Calculated properties

r2SCAN+rVV10 predicts that the reaction SiH2Cl2(g) → SiH2Cl* + Cl* (dissociative adsorption; SiH2Cl goes to the Ge atom and Cl to the Si atom) at the two atoms of one dimer (bare Ge and bare Si) on 2×1-reconstructed Ge(001), otherwise H-terminated (2.56 nm² slab cell) has a transition-state interatomic distance of the Si–Ge bond made in the reaction of 2.88 Å, a transition-state interatomic distance of the Cl–Si bond made in the reaction of 2.35 Å, a TS bond length of the Si–Cl bond that is cleaved of 2.21 Å and a lower bound on the TS imaginary frequency of 62 cm-1.